Calculated properties

Formula; Case; Functional; Remark; C_Q (e²qQ/h) of ¹⁷O [MHz]; η (EFG)
amorphous InGaZnO4; "O atom (bonded to 2 In and 1 Ga; 1.57 Å from the defect) at interstitial H (charge -1; as a hydroxyl; nearest metals Ga at 2.3 Å, In at 2.4 Å, Ga at 2.4 Å, Ga at 2.6 Å and In at 3.0 Å)"; r²SCAN; "such values missed their lab check; a learned potential made the glass; metals trap two of the electrons, and in HSE06 such forms are almost never as stable as charge +1; includes a lasting rearrangement of the glass"; 4.56; 0.57